Calculations on Cd3HgZn2S6 (space group Cm) (+2.4% uniaxial strain along [100], other dimensions held) with r²SCAN yield a mean electron effective mass of 0.14 electron masses.